Relaxed structures from a DFT study of interstitial Cu at the perfect screw dislocation in CdTe (F-43m)

They can include metastable forms and reference structures, such as a clean host or a free molecule. Learned potentials proposed many of the starting structures, and made any amorphous part.

The defect in the dipole's cell (Cd288CuTe288), relaxed in r2SCAN:
577
Lattice="24.4714 -22.6404 2.3182 23.7863 22.6404 -2.3204 0 0 18.5481" pbc="T T T"
Cd 16.955 11.662 -0.869
Cd 33.011 11.884 -0.851
Te 16.985 14.486 -0.838
Cd 30.311 8.092 -0.704
Te 22.312 10.794 -0.665
Te 30.34 10.921 -0.681
Te 27.655 7.103 -0.608
Cd 22.292 7.959 -0.635
Cd 24.974 11.775 -0.608
Cd 19.636 15.469 -0.58
Te 24.983 14.607 -0.487
Cd 27.644 15.592 -0.517
Te 27.616 18.42 -0.252
Te 19.702 18.283 -0.216
Cd 22.329 19.306 -0.195
Te 2.327 -0.472 0.193
Cd 45.24 0.418 0.248
Te 42.593 -0.584 0.273
Cd 4.975 0.52 0.263
Te 36.03 -4.14 0.465
Cd 14.457 -3.311 0.483
Te 10.313 -0.436 0.499
Te 4.909 3.342 0.544
Cd 7.572 4.295 0.746
Cd 39.806 4.184 0.838
Te 7.568 7.128 0.798
Cd 36.061 -6.993 0.856
Te 39.735 7.02 1
Cd 10.252 8.028 1.069
Cd 12.919 11.819 1.096
Cd 38.587 -3.058 1.227
Te 37.028 3.465 1.237
Te 12.941 3.246 1.288
Te 15.599 7.018 1.327
Cd 11.922 -6.957 1.415
Cd 12.93 0.41 1.405
Cd 34.33 8.104 1.368
Te 34.353 10.93 1.447
Cd 15.621 4.178 1.53
Cd 18.284 7.921 1.547
Te 18.3 10.752 1.465
Te 9.243 -7.924 1.627
Te 31.663 7.158 1.606
Te 11.937 -4.125 1.725
Te 20.975 3.235 1.745
Cd 31.623 4.337 1.709
Te 23.644 7.042 1.693
Cd 26.304 8.023 1.712
Te 26.325 10.856 1.708
Cd 20.966 11.714 1.652
Cd 28.986 11.838 1.65
Te 20.973 14.544 1.749
Cd 36.734 0.789 1.79
Te 28.984 3.332 1.841
Cd 23.635 4.21 1.835
Te 28.999 14.67 1.787
Cd 23.63 15.528 1.839
Te 18.337 -0.577 1.859
Cd 6.484 -3.225 1.968
Te 34.259 -0.459 2.035
Cd 20.991 0.404 1.999
Te 26.343 -0.493 2.12
Cd 28.978 0.508 2.117
Te 23.628 18.355 2.118
Cd 26.275 19.355 2.093
Te 23.859 -4.288 2.488
Cd 18.517 -3.359 2.524
Cd 26.512 -3.309 2.507
Te 46.595 -0.525 2.538
Cd 0.985 0.472 2.529
Te 6.31 -0.438 2.567
Cd 41.18 0.313 2.602
Te 31.949 -4.202 2.655
Cd 34.636 -3.272 2.749
Cd 24.015 -18.422 2.832
Te 29.324 -7.991 2.846
Cd 23.941 -7.114 2.778
Te 15.866 -4.308 2.811
Cd 8.953 0.54 2.823
Te 21.348 -19.4 2.908
Te 26.665 -11.787 2.944
Te 21.277 -8.079 2.857
Te 38.616 -0.81 2.906
Te 23.995 -15.589 2.964
Cd 26.666 -14.622 2.969
Cd 21.296 -10.91 2.982
Cd 29.337 -10.828 3.02
Cd 31.998 -7.043 2.975
Cd 18.636 -14.69 3.096
Cd 15.923 -7.125 3.112
Te 41.096 3.152 3.108
Te 8.924 3.362 3.076
Te 18.622 -11.858 3.155
Te 34.715 -11.77 3.227
Te 37.406 -7.981 3.211
Cd 38.402 8.006 3.346
Te 11.589 7.061 3.413
Te 14.254 10.836 3.445
Cd 13.256 -10.807 3.529
Cd 11.598 4.219 3.573
Cd 35.618 4.346 3.598
Cd 14.266 7.995 3.621
Te 13.253 -7.972 3.691
Cd 40.097 -7.126 3.747
Te 40.105 -4.317 3.657
Te 35.693 7.157 3.661
Cd 16.941 11.717 3.749
Te 14.307 -0.662 3.847
Cd 33.013 11.88 3.787
Te 16.948 14.548 3.765
Te 16.949 3.201 3.878
Te 19.628 6.99 3.881
Cd 30.313 8.088 3.934
Cd 7.883 -7.007 3.971
Te 32.986 3.384 4.016
Cd 19.619 4.155 4.047
Te 27.656 7.1 4.03
Cd 22.292 7.959 4.005
Te 22.312 10.794 3.976
Te 30.342 10.917 3.957
Cd 24.974 11.773 4.031
Cd 16.948 0.354 4.132
Te 24.982 14.605 4.149
Cd 19.614 15.491 4.054
Cd 27.642 15.59 4.12
Cd 10.482 -3.171 4.166
Te 24.987 3.281 4.166
Cd 27.639 4.27 4.154
Te 7.837 -4.173 4.255
Te 22.353 -0.533 4.346
Cd 32.912 0.572 4.303
Te 19.587 18.313 4.349
Cd 42.688 -3.411 4.363
Cd 25.001 0.453 4.419
Te 27.616 18.417 4.39
Cd 22.239 19.294 4.422
Te 30.308 -0.465 4.451
Te 27.858 -4.252 4.848
Cd 22.512 -3.343 4.789
Te 2.324 -0.474 4.831
Te 19.86 -4.319 4.857
Cd 30.511 -3.281 4.902
Te 42.587 -0.59 4.897
Cd 45.235 0.404 4.878
Cd 4.972 0.517 4.901
Te 25.368 -19.345 5.139
Te 25.287 -8.044 5.108
Cd 27.954 -7.082 5.146
Te 36.067 -4.141 5.133
Cd 14.46 -3.311 5.121
Te 10.313 -0.435 5.138
Cd 19.978 -18.487 5.249
Cd 28.032 -18.372 5.185
Cd 19.933 -7.141 5.172
Te 4.906 3.34 5.183
Te 28.018 -15.539 5.29
Cd 22.638 -14.679 5.29
Te 22.636 -11.843 5.299
Cd 25.306 -10.878 5.257
Te 33.363 -7.97 5.318
Te 19.965 -15.647 5.401
Cd 30.69 -14.585 5.422
Te 30.691 -11.748 5.352
Te 17.267 -8.081 5.423
Cd 7.57 4.291 5.384
Te 7.564 7.124 5.436
Cd 17.278 -10.911 5.485
Cd 33.374 -10.814 5.521
Cd 36.032 -6.98 5.461
Cd 39.806 4.172 5.466
Te 39.729 7.008 5.639
Cd 10.248 8.022 5.708
Cd 12.907 11.8 5.735
Te 14.593 -11.8 5.817
Cd 38.799 -3.392 5.942
Te 12.942 3.248 5.926
Te 37.039 3.392 5.882
Cd 12.931 0.411 6.042
Te 15.6 7.022 5.967
Cd 34.334 8.097 6
Cd 11.923 -6.959 6.053
Te 18.288 10.778 6.083
Te 34.355 10.923 6.084
Cd 15.622 4.182 6.168
Te 31.667 7.15 6.242
Cd 18.28 7.944 6.176
Te 9.245 -7.928 6.265
Cd 31.628 4.327 6.34
Te 23.646 7.04 6.331
Cd 26.306 8.021 6.349
Te 26.327 10.853 6.345
Cd 20.958 11.727 6.283
Cd 28.988 11.836 6.287
Te 11.94 -4.126 6.362
Cd 36.692 0.704 6.388
Te 20.978 3.232 6.384
Te 20.965 14.56 6.372
Te 29 14.667 6.422
Te 18.34 -0.577 6.498
Te 28.988 3.328 6.478
Cd 23.638 4.208 6.474
Cd 23.627 15.533 6.47
Cd 6.483 -3.225 6.608
Cd 20.995 0.402 6.639
Te 34.205 -0.471 6.658
Te 23.593 18.362 6.724
Cd 26.247 19.354 6.718
Te 26.347 -0.495 6.758
Cd 28.984 0.503 6.753
Te 23.852 -4.291 7.125
Cd 26.504 -3.312 7.144
Cd 18.52 -3.36 7.163
Te 46.585 -0.531 7.174
Te 6.308 -0.437 7.205
Cd 41.242 0.317 7.249
Cd 0.978 0.464 7.166
Te 31.844 -4.231 7.257
Cd 34.5 -3.299 7.291
Cd 23.936 -7.117 7.416
Te 15.869 -4.309 7.449
Te 38.667 -0.906 7.386
Te 21.343 -19.41 7.542
Cd 24.009 -18.429 7.47
Te 21.273 -8.082 7.494
Te 29.308 -8.005 7.485
Cd 8.951 0.541 7.462
Te 23.992 -15.596 7.602
Cd 26.662 -14.63 7.608
Te 26.657 -11.795 7.582
Cd 21.291 -10.914 7.62
Cd 31.983 -7.065 7.609
Cd 43.762 4.146 7.561
Cd 18.629 -14.696 7.734
Cd 29.329 -10.841 7.658
Cd 15.923 -7.126 7.749
Te 41.088 3.145 7.749
Te 8.924 3.363 7.714
Te 18.617 -11.863 7.794
Te 37.37 -7.997 7.833
Te 34.703 -11.776 7.868
Cd 38.401 8.003 7.984
Te 11.589 7.063 8.052
Te 14.255 10.839 8.085
Cd 13.257 -10.811 8.165
Cd 11.597 4.22 8.211
Cd 35.625 4.329 8.219
Te 13.254 -7.975 8.328
Te 35.695 7.144 8.292
Cd 14.265 7.997 8.261
Cd 40.052 -7.222 8.406
Te 40.079 -4.394 8.421
Cd 16.948 11.705 8.392
Cd 33.014 11.879 8.421
Te 16.959 14.538 8.416
Te 14.309 -0.661 8.483
Te 16.95 3.202 8.514
Te 19.625 6.999 8.508
Cd 7.883 -7.009 8.607
Cd 22.29 7.965 8.637
Cd 30.316 8.083 8.568
Te 22.308 10.8 8.603
Te 30.344 10.913 8.593
Te 32.99 3.385 8.655
Cd 19.618 4.162 8.679
Te 27.659 7.097 8.668
Cd 24.972 11.776 8.663
Cd 19.627 15.496 8.689
Cd 10.484 -3.171 8.803
Cd 16.949 0.355 8.769
Te 24.991 3.278 8.804
Cd 27.643 4.266 8.792
Te 24.98 14.609 8.779
Cd 27.642 15.591 8.753
Te 7.839 -4.175 8.891
Cd 42.683 -3.424 9.007
Te 22.36 -0.535 8.985
Cd 32.91 0.58 8.954
Te 19.593 18.316 8.996
Te 27.609 18.42 9.009
Te 30.31 -0.466 9.094
Cd 25.009 0.45 9.061
Cd 22.248 19.295 9.053
Cd 22.518 -3.344 9.433
Te 19.864 -4.318 9.497
Te 27.842 -4.256 9.49
Cd 30.493 -3.282 9.545
Te 42.59 -0.607 9.549
Te 2.318 -0.475 9.469
Cd 45.243 0.403 9.516
Cd 4.967 0.517 9.538
Te 25.282 -8.047 9.747
Te 35.877 -4.117 9.682
Te 25.364 -19.351 9.776
Cd 28.028 -18.374 9.823
Cd 19.933 -7.14 9.81
Cd 27.949 -7.084 9.786
Cd 14.461 -3.311 9.758
Cd 38.318 -2.659 9.776
Te 10.314 -0.436 9.774
Te 4.905 3.34 9.82
Te 28.019 -15.54 9.928
Cd 22.634 -14.684 9.926
Te 22.633 -11.847 9.936
Cd 25.302 -10.881 9.895
Te 19.961 -15.655 10.038
Te 30.695 -11.744 9.991
Te 33.374 -7.95 9.957
Cd 7.569 4.296 10.021
Cd 30.691 -14.581 10.061
Cd 17.277 -10.912 10.123
Te 17.267 -8.082 10.06
Cd 36.059 -6.975 10.098
Cd 39.819 4.179 10.117
Te 7.567 7.13 10.073
Cd 33.375 -10.797 10.161
Te 39.734 7.014 10.277
Cd 10.251 8.034 10.344
Cd 12.914 11.822 10.37
Te 14.593 -11.803 10.454
Te 37.038 3.452 10.543
Te 12.943 3.248 10.563
Te 15.601 7.023 10.604
Cd 34.336 8.094 10.629
Cd 11.923 -6.96 10.689
Cd 12.931 0.411 10.679
Te 18.296 10.77 10.723
Te 34.356 10.921 10.717
Cd 15.622 4.182 10.805
Cd 18.284 7.936 10.813
Te 9.246 -7.93 10.9
Te 31.668 7.15 10.879
Cd 20.964 11.724 10.918
Cd 28.986 11.837 10.92
Te 11.941 -4.127 10.999
Te 20.977 3.234 11.016
Cd 31.628 4.328 10.982
Te 23.644 7.043 10.962
Cd 26.304 8.023 10.983
Te 26.324 10.856 10.978
Te 20.973 14.558 11.006
Te 18.341 -0.577 11.133
Te 28.99 3.325 11.118
Cd 23.636 4.21 11.107
Te 28.999 14.669 11.056
Cd 23.635 15.534 11.106
Cd 6.478 -3.224 11.238
Cd 36.657 0.813 11.183
Te 34.2 -0.43 11.329
Cd 20.995 0.404 11.272
Te 23.613 18.363 11.349
Cd 26.265 19.357 11.348
Te 26.357 -0.495 11.402
Cd 28.995 0.5 11.404
Te 23.863 -4.288 11.77
Cd 18.521 -3.36 11.801
Cd 26.518 -3.311 11.801
Te 46.582 -0.532 11.817
Te 6.307 -0.437 11.84
Cd 0.976 0.466 11.805
Te 31.826 -4.222 11.903
Cd 41.269 0.319 11.901
Cd 34.465 -3.253 11.954
Te 38.66 -0.902 11.971
Cd 24.006 -18.431 12.106
Te 21.275 -8.08 12.133
Te 29.312 -8.001 12.122
Cd 23.939 -7.114 12.057
Te 15.87 -4.308 12.086
Cd 8.951 0.542 12.097
Te 21.338 -19.413 12.179
Te 23.991 -15.598 12.238
Cd 26.661 -14.63 12.244
Te 26.659 -11.794 12.219
Cd 31.986 -7.056 12.249
Cd 43.763 4.145 12.203
Cd 21.293 -10.912 12.258
Cd 29.33 -10.837 12.296
Te 8.924 3.364 12.349
Cd 18.634 -14.692 12.372
Te 18.619 -11.86 12.431
Cd 15.923 -7.126 12.387
Te 41.088 3.141 12.398
Te 34.711 -11.761 12.504
Te 37.395 -7.967 12.472
Cd 38.406 8.009 12.623
Te 11.59 7.066 12.687
Te 14.258 10.845 12.718
Cd 13.257 -10.81 12.802
Cd 11.597 4.222 12.846
Cd 35.605 4.367 12.881
Te 35.692 7.173 12.938
Cd 14.266 8.002 12.896
Te 13.254 -7.974 12.965
Cd 16.956 11.691 13.034
Cd 40.084 -7.2 13.061
Te 40.17 -4.357 13.064
Te 14.308 -0.662 13.119
Te 19.628 6.993 13.144
Cd 33.011 11.882 13.052
Te 16.98 14.524 13.06
Cd 7.882 -7.007 13.24
Te 16.951 3.201 13.15
Cd 30.313 8.087 13.202
Te 22.311 10.798 13.24
Te 30.341 10.917 13.228
Te 32.983 3.393 13.303
Cd 19.619 4.157 13.314
Te 27.656 7.1 13.302
Cd 22.292 7.963 13.273
Cd 24.974 11.776 13.3
Cd 19.648 15.481 13.335
Cd 10.481 -3.171 13.437
Cd 16.948 0.354 13.404
Te 24.988 3.281 13.438
Cd 27.64 4.27 13.426
Te 24.984 14.61 13.417
Cd 27.646 15.592 13.389
Te 7.835 -4.173 13.522
Te 22.358 -0.533 13.62
Te 27.613 18.421 13.646
Cd 42.769 -3.418 13.711
Te 30.32 -0.468 13.749
Cd 25.006 0.453 13.695
Cd 32.915 0.588 13.651
Te 19.678 18.302 13.664
Cd 22.319 19.307 13.696
Te 19.866 -4.317 14.135
Te 27.875 -4.246 14.143
Cd 22.52 -3.341 14.072
Te 2.322 -0.473 14.104
Cd 30.536 -3.28 14.234
Te 42.594 -0.603 14.205
Cd 45.244 0.412 14.162
Cd 4.971 0.52 14.174
Te 35.89 -4.105 14.294
Te 25.364 -19.349 14.413
Te 25.291 -8.042 14.385
Cd 19.934 -7.138 14.448
Cd 27.957 -7.076 14.425
Cd 14.458 -3.311 14.394
Cd 38.266 -2.547 14.365
Te 10.313 -0.436 14.409
Cd 28.028 -18.371 14.459
Cd 25.306 -10.877 14.533
Te 4.908 3.343 14.455
Te 28.02 -15.537 14.565
Cd 22.637 -14.683 14.563
Te 22.637 -11.845 14.573
Te 30.7 -11.737 14.627
Te 33.385 -7.939 14.593
Te 19.964 -15.655 14.675
Cd 30.693 -14.576 14.698
Te 17.269 -8.079 14.698
Cd 36.071 -6.97 14.742
Cd 7.572 4.298 14.657
Te 7.57 7.132 14.709
Cd 17.28 -10.909 14.761
Cd 33.38 -10.789 14.8
Cd 39.813 4.188 14.773
Te 39.739 7.021 14.916
Cd 10.254 8.037 14.98
Cd 12.92 11.832 15.004
Te 14.595 -11.797 15.092
Te 12.942 3.247 15.198
Te 37.038 3.454 15.175
Te 15.601 7.02 15.238
Cd 11.921 -6.958 15.325
Cd 12.93 0.411 15.314
Cd 34.324 8.116 15.272
Cd 15.622 4.18 15.441
Cd 18.285 7.924 15.45
Te 18.301 10.757 15.364
Te 34.351 10.939 15.355
Te 9.243 -7.926 15.535
Cu 40.161 -4.194 15.501
Te 31.662 7.159 15.517
Te 11.937 -4.125 15.634
Cd 31.619 4.338 15.626
Te 23.644 7.044 15.6
Cd 26.304 8.025 15.62
Te 26.324 10.858 15.616
Cd 20.968 11.714 15.559
Cd 28.987 11.839 15.558
Te 20.976 3.235 15.654
Cd 23.635 4.212 15.743
Te 20.985 14.545 15.653
Te 28.998 14.671 15.695
Cd 23.642 15.532 15.747
Te 18.338 -0.576 15.769
Cd 36.782 0.804 15.849
Te 28.983 3.33 15.754
Cd 6.482 -3.225 15.874
Cd 20.992 0.405 15.907
Te 26.349 -0.494 16.037
Te 34.275 -0.408 15.98
Cd 28.984 0.506 16.041
Te 23.634 18.361 16.007
Cd 26.282 19.358 15.993
Te 23.868 -4.286 16.407
Cd 18.518 -3.359 16.435
Cd 26.524 -3.309 16.441
Cd 0.985 0.472 16.442
Te 46.593 -0.525 16.455
Te 6.309 -0.437 16.476
Cd 41.152 0.265 16.53
Te 31.938 -4.194 16.568
Cd 34.608 -3.216 16.646
Cd 24.011 -18.425 16.745
Cd 23.942 -7.111 16.693
Te 15.867 -4.307 16.722
Te 38.629 -1.003 16.707
Cd 8.952 0.541 16.733
Te 21.342 -19.406 16.82
Te 21.278 -8.078 16.769
Te 29.331 -7.987 16.758
Cd 43.751 4.134 16.843
Te 23.994 -15.592 16.875
Cd 26.665 -14.622 16.881
Te 26.667 -11.786 16.856
Cd 21.297 -10.909 16.894
Cd 29.339 -10.824 16.932
Cd 32.004 -7.035 16.89
Cd 18.64 -14.689 17.01
Cd 15.923 -7.124 17.023
Te 41.084 3.114 17.032
Te 8.924 3.363 16.985
Te 18.623 -11.857 17.068
Te 34.718 -11.759 17.139
Te 37.406 -7.957 17.117
Te 11.588 7.061 17.322
Cd 38.403 8.014 17.259
Cd 13.257 -10.805 17.438
Te 14.253 10.836 17.353
Cd 11.597 4.218 17.483
Cd 35.597 4.379 17.503
Cd 14.263 7.995 17.53
Te 13.254 -7.969 17.602
Te 35.688 7.184 17.568
Cd 40.107 -7.233 17.709
Te 14.307 -0.661 17.756
Te 16.95 3.201 17.787
Te 19.626 6.992 17.787
Cd 7.882 -7.008 17.879
Te 40.288 -4.409 17.937
Te 32.98 3.39 17.935
Cd 16.947 0.354 18.041
Cd 19.619 4.156 17.954
Cd 10.48 -3.171 18.075
Te 24.985 3.284 18.076
Cd 27.636 4.273 18.065
Te 7.835 -4.173 18.161
Te 22.352 -0.532 18.256
Cd 24.999 0.457 18.329
Cd 32.913 0.579 18.264
Cd 42.884 -3.39 18.367
Te 30.315 -0.468 18.376
Cd 22.513 -3.341 18.702
Te 19.861 -4.317 18.769
Te 27.895 -4.243 18.774
Cd 30.562 -3.281 18.86
Te 25.369 -19.344 19.05
Te 25.294 -8.041 19.02
Cd 28.033 -18.369 19.096
Cd 19.934 -7.138 19.083
Cd 27.96 -7.074 19.058
Te 28.021 -15.536 19.201
Cd 22.634 -14.685 19.2
Te 22.638 -11.846 19.21
Cd 25.308 -10.876 19.168
Te 33.379 -7.955 19.231
Te 19.962 -15.662 19.313
Cd 30.693 -14.579 19.334
Te 30.698 -11.741 19.263
Te 17.268 -8.078 19.334
Cd 17.28 -10.907 19.397
Cd 33.378 -10.801 19.436
Te 14.594 -11.792 19.728
